DFT results

When a surface Hf atom (bonded to 5 O, and to S of the adsorbate; 1.7 Å below the adsorbate-free surface's top heavy atom) beside reacted EtSH (split into C2H5S (on Hf) and H (on O)) on bare amorphous HfO2 (coverage 0.84 per nm²) is calculated with r2SCAN ΔSCF on r2SCAN+rVV10 geometries (remark: its lab check passed, but had no case like this; one small patch, and a learned potential made the glass; its calibration, in a metal, may not carry over; other products may be lower; less sure for a transition metal in a compound), the core-level Hf 4f7/2 binding energy (from the vacuum level of the adsorbate-free surface, calibrated to one measured line) is 21.58 eV.